DFT results

An O atom (bonded to 1 In, 1 Ga and 2 Zn; 3.66 Å from the defect) at interstitial H (charge -1; as H on metal; nearest metals Zn at 1.7 Å, In at 1.9 Å, Zn at 2.2 Å, Zn at 3.3 Å and Zn at 3.3 Å) in amorphous In-Ga-Zn oxide (In:Ga:Zn = 5:1:6) was studied in HSE06 on r²SCAN geometries (remark: such values missed their lab check; a learned potential made the glass; usually not the lowest form at this charge), where its ¹⁷O C_Q equals -3.64 MHz.

Within HSE06, a Ni_{Al} center in Al1 N1 (charge -1, spin 1, about Cs symmetry, nucleus: Al with 4 N at 1.89 to 1.90 Å, 4.95 Å from the atom with the most spin) is found to have an e²qQ/h of ²⁷Al of 0.75 MHz, a nuclear quadrupole coupling asymmetry η of 0.08, a site spin magnetisation (Voronoi-cell integration) of 0.002 electrons and a PAW-sphere p spin population of the atom of 0.001 electrons.